α-cristobalite SiO$_{2}$(101) slab with 4.9 single Si–OH groups per square nanometer of surface, reaction O-H* + TiCp(NMe2)3 → O-Ti(C5H5)(NMe2)2* + HNMe2 (first ligand exchange), periodic cell with a 1.63 nm² cross section by rev-vdW-DF2//r²SCAN+rVV10 (remark: r2SCAN+rVV10 missed its lab check on barriers; a barrierless path may exist; a higher saddle may lie on the way; the saddle covers only a later part of the step) => forward energy barrier from the beginning of the minimum-energy path 0.26 eV, energy of the activated complex with the isolated reactants taken as zero -0.97 eV
otherwise clean Ge(001)-2×1, reaction AsH* → As* + H* (decomposition of an adsorbed fragment; the group's H moves to a surface Ge atom that is two bonds from its site) bridging the two atoms of one dimer (Ge and Ge), 2.56 nm² cell by HSE06-D3(BJ)//r²SCAN+rVV10 (remark: r2SCAN+rVV10 missed its lab check on barriers) => forward reaction barrier, E$_{a}$,fwd 1.21 eV, ΔE‡_rev 0.62 eV
Si(100)-(2×1), with one H on each dimer atom, reaction Si-H* + BCl3 → Si-Cl* + BHCl2 (ligand's swap with surface hydrogen), 1.18 nm² cell by RPBE//r²SCAN+rVV10 (remark: not checked against measurements) => reaction barrier with respect to the adsorbed initial state 0.99 eV, energy of the activated complex with the isolated reactants taken as zero 1.20 eV, reverse activation energy relative to the adsorbed products 0.69 eV, overall barrier for reaction and desorption, taken as the largest uphill energy difference from any earlier to any later state 1.20 eV